compound  space group  case  functional  remark  result
titanium disilicide  Fddd  ruthenium incorporated on the titanium sublattice (Ru<sub>Ti</sub>), a < b < c  r2SCAN + defect scattering theory  not checked against measurements  orientationally averaged specific residual resistivity (dilute limit) 23.8 μΩ cm per at.%; Δρ<sub>0</sub>,a/c in the dilute limit 21.6 μΩ cm per at.%; dρ_0,b/dc (c → 0) 24.6 μΩ cm per at.%; out-of-plane (c-axis) residual resistivity per at.%, dilute limit 25.2 μΩ cm per at.%
CuAl2  I4/mcm  Co on Al's site  r2SCAN + defect scattering theory  not checked against measurements; it's magnetic in only some functionals  orientationally averaged specific residual resistivity (dilute limit) 7.59 μΩ cm per at.%; Δρ<sub>0</sub>,a/c in the dilute limit 7.94 μΩ cm per at.%; out-of-plane (c-axis) residual resistivity per at.%, dilute limit 6.87 μΩ cm per at.%
IrAl  Pm-3m  fluorine incorporated on the iridium sublattice (F<sub>Ir</sub>)  PBEsol + defect scattering theory  not checked against measurements; may not be converged with the cell's size; spin-orbit coupling would change it  dilute-limit defect resistivity per at.% 23.2 μΩ cm per at.%
tantalum  Im-3m  substitutional scandium dopant (Sc<sub>Ta</sub>)  LAK + defect scattering theory  -  dilute-limit defect resistivity per at.% 2.80 μΩ cm per at.%